Computed values

Fe12SiB5 (Immm, no. 71)
functional: r2SCAN
formation energy from the elements: -0.15 eV atom⁻¹

Cs2YGaCl6 (cesium yttrium gallium chloride) (P2_1/c, no. 14)
functional: r2SCAN+rVV10
Cs 5p PDOS per atom integrated over occupied states: 6.0
barycentre of the filled part of the Cs 5p band referenced to the valence band edge E_v: -7.39 eV
Y 4d PDOS per atom integrated over occupied states: 1.7
Ga 4s PDOS per atom integrated over occupied states: 1.9
barycentre of the filled part of the Ga 4s band referenced to the valence band edge E_v: -2.46 eV
Ga 4p PDOS per atom integrated over occupied states: 0.9

YNb2O5N (P1, no. 1)
functional: r2SCAN
hole effective mass along b: 0.95 mₑ

Zn-In-Ga compound ZnInGa3 (I4mm, no. 107)
functional: r2SCAN
width of the hyperbolic region: 0.00 eV
average interband ε₂ between 800 and 2500 nm: 64

KAuO (potassium gold oxide) (I4/mmm, no. 139)
functional: r2SCAN shifted to the HSE06 gap
n_∞: 2.01
electronic part of the relative permittivity (ε_el): 4.05
n at 589 nm: 2.10
long-wavelength birefringence: 0.181
refractive-index anisotropy at 589 nm: 0.220
ν_d: 16

SrAuGe (strontium gold germanide) (P6_3/mmc, no. 194)
functional: r2SCAN
electronic DOS at the Fermi energy: 0.51 per eV per atom

SrRh12B6 (strontium rhodium boride) (R-3m, no. 166)
functional: r2SCAN
abs. cross section per particle volume (small sphere in water, 400–700 nm): 14 μm²/μm³
abs. cross section per particle volume (small sphere in water, 700–1350 nm): 4.5 μm²/μm³

Tm2ReC2 (thulium rhenium carbide) (Pnma, no. 62)
functional: r2SCAN
single-crystal elastic constant C11: 271 GPa
single-crystal elastic constant C12: 57.3 GPa
single-crystal elastic constant C13: 87.2 GPa
single-crystal elastic constant C22: 311 GPa
single-crystal elastic constant C23: 67.8 GPa
single-crystal elastic constant C33: 254 GPa

ordered Hf0.25Zr0.75Sb0.5As0.5 (P3m1, no. 156)
functional: r2SCAN
single-crystal elastic constant C11: 167 GPa
single-crystal elastic constant C12: 77.3 GPa
single-crystal elastic constant C13: 90.6 GPa
single-crystal elastic constant C33: 188 GPa
single-crystal elastic constant C44: 108 GPa
single-crystal elastic constant C14: -0.6 GPa

Ag2SnF6 (silver tin fluoride) (P2_1/c, no. 14)
functional: r2SCAN
Ag 4d PDOS per atom integrated over occupied states: 10
barycentre of the filled part of the Ag 4d band referenced to the valence band edge E_v: -0.65 eV
Sn 5s PDOS per atom integrated over occupied states: 0.5
barycentre of the filled part of the Sn 5s band referenced to the valence band edge E_v: -7.72 eV
Sn 5p PDOS per atom integrated over occupied states: 0.7
barycentre of the filled part of the Sn 5p band referenced to the valence band edge E_v: -5.48 eV

P2H (C2/m, no. 12)
functional: r2SCAN+rVV10 shifted to the HSE06 gap
n at 589 nm along the indicatrix axis 10° from the crystallographic c axis: 2.46
589 nm refractive index along an indicatrix axis inclined at 25° to a: 2.95
n (E ∥ b, λ = 589 nm): 3.05

BaCr2(P2O7)2 (P-1, no. 2)
functional: r2SCAN+U
effective electron mass along a direction 2° from [010]: 1.4 mₑ
m_e* at 14° from the (100) plane normal: 12 mₑ

Y3Cu4Sn2Si2 (yttrium copper tin silicide) (Immm, no. 71)
functional: r2SCAN
Si-site V_zz: 1.80 ×10²¹ V/m²
Si-site field-gradient asymmetry parameter: 0.11

Sc4C7 (scandium carbide) (P2_1/c, no. 14)
functional: r2SCAN
remark: metallic, and in good metals electrons carry most of the heat
bulk modulus divided by modulus of rigidity: 1.62
speed of sound (longitudinal): 8.67 km s⁻¹
v_t: 5.04 km s⁻¹
Debye velocity: 5.60 km s⁻¹
θ_D: 731 K
minimum lattice thermal conductivity: 2.0 W/mK

La6Sn2BiTe3 (lanthanum tin bismuth telluride) (C2/m, no. 12)
functional: r2SCAN+rVV10
bare plasma frequency ω_pl: 2.57 eV
r.m.s. Fermi speed: 6.00 ×10⁵ m/s
resistivity–mean free path product (ρλ): 46.0 ×10⁻¹⁶ Ω m²
plasma frequency along the direction where it is lowest: 2.23 eV
max. plasma freq.: 2.78 eV
resistivity–mean free path product along the best axis: 40.4 ×10⁻¹⁶ Ω m²

ErPtGe (Pnma)
functional: r2SCAN
single-crystal elastic constant C44: 75.6 GPa
single-crystal elastic constant C55: 64.1 GPa
single-crystal elastic constant C66: 46.4 GPa

Sr2MgIrO6 (strontium magnesium iridium oxide) (Fm-3m, no. 225)
functional: r2SCAN
convex hull distance ΔE_hull: 0.0 meV/atom
cohesion energy: 5.26 eV atom⁻¹
volumetric mass density: 6.62 g/cc
energy of formation including the spin-orbit interaction: -2.326 eV atom⁻¹

C13H13F3O2 (P-1, no. 2)
functional: r2SCAN+rVV10
modulus of rigidity: 6.4 GPa
elastic modulus: 16.4 GPa
Poisson's ratio σ: 0.28
volumetric mass density: 1.56 g/cc
bulk modulus −V(∂P/∂V): 12.0 GPa
elastic anisotropy index Aᵁ: 1.7

Ba-Zn-In compound Ba3ZnIn4 (Pmmn, no. 59)
functional: r2SCAN
formation energy from the elements: -0.53 eV atom⁻¹

Ca-Pt-Ga-Sn compound Ca2Pt2GaSn3 (Cm, no. 8)
functional: r2SCAN
shortest Pt–Ga distance: 2.64 Å
shortest Pt–Sn distance: 2.73 Å
shortest Ca–Pt distance: 2.97 Å

CuScOTe (P4/nmm)
functional: r2SCAN+SOC
valence-band spin splitting Δ_v: 0.00 meV
valence-band spin-splitting strength α_v: 0.00 eV Å
conduction-electron spin splitting: 0.00 meV
conduction band spin splitting parameter α_c: 0.00 eV Å

Ag3NbS4 (Pmn21)
functional: r2SCAN
mean Bader effective charge Q_B of Ag: 0.48 e
mean Bader effective charge Q_B of Nb: 1.92 e
mean Bader effective charge Q_B of S: -0.84 e

Tl2BaRuF8 (thallium barium ruthenium fluoride) (P2/m, no. 10)
functional: HSE06
calculated electronic band gap: 2.64 eV

CsNiMnCl6 (cesium nickel manganese chloride) (C2, no. 5)
functional: r2SCAN+U+rVV10
magnetic moment: 0.00 μB per atom

RhZn3 (Pm-3m)
functional: r2SCAN
bare intraband plasma frequency ħω_p: 6.67 eV
lowest volume plasmon energy E_p: 14.81 eV
LSPR quality factor −ε′/ε″ (λ = 633 nm): 0.96
solar absorptance of an opaque sample: 35 %
visible light transmittance of a 10 nm film: 55 %
average interband ε₂ between 800 and 2500 nm: 20

YBi2WO8 (yttrium bismuth tungsten oxide) (Cmmm, no. 65)
functional: r2SCAN
Y-site V_zz: 12.7 ×10²¹ V/m²
Y-site field-gradient asymmetry parameter: 0.30
Bi-site V_zz: -20.7 ×10²¹ V/m²
Bi-site field-gradient asymmetry parameter: 0.50
magnitude of the Bi quadrupole coupling constant: 211 MHz
highest Bi NQR frequency: 34.4 MHz

Sr-Rh-Au-Sn compound Sr2RhAu3Sn4 (P-4m2, no. 115), 119Sn Mössbauer spectrum
functional: r2SCAN
average isomer shift relative to CaSnO3 or SnO2: 1.94 mm/s

Hf-Ta-Pd compound HfTa2Pd9 (I4/mmm, no. 139)
functional: r2SCAN
bare plasma frequency ω_pl: 4.21 eV
r.m.s. Fermi speed: 5.80 ×10⁵ m/s
resistivity–mean free path product (ρλ): 17.1 ×10⁻¹⁶ Ω m²
plasma frequency along the direction where it is lowest: 3.08 eV
max. plasma freq.: 4.67 eV
resistivity–mean free path product along the best axis: 13.6 ×10⁻¹⁶ Ω m²

ordered ZnGa0.5Al0.5 (P4/mmm, no. 123)
functional: r2SCAN
shortest Ga–Al distance: 2.79 Å
minimum Zn–Zn interatomic distance: 2.79 Å

La3AlGe (lanthanum aluminum germanide) (C2/m, no. 12)
functional: r2SCAN
bare plasma frequency ω_pl: 1.54 eV
r.m.s. Fermi speed: 2.43 ×10⁵ m/s
resistivity–mean free path product (ρλ): 55.7 ×10⁻¹⁶ Ω m²
plasma frequency along the direction where it is lowest: 1.24 eV
max. plasma freq.: 1.74 eV
resistivity–mean free path product along the best axis: 47.7 ×10⁻¹⁶ Ω m²

Mo-Rh-Zn compound MoRh2Zn2 (Cmmm, no. 65)
functional: r2SCAN
Zn-site V_zz: -1.62 ×10²¹ V/m²
Zn-site field-gradient asymmetry parameter: 0.14
magnitude of the Zn quadrupole coupling constant: 4.77 MHz
highest Zn NQR frequency: 1.43 MHz

La-Sc-Mg compound La3ScMg2 (P4/mmm, no. 123)
functional: r2SCAN
abs. cross section per particle volume (small sphere in water, 400–700 nm): 19 μm²/μm³
abs. cross section per particle volume (small sphere in water, 700–1350 nm): 5.1 μm²/μm³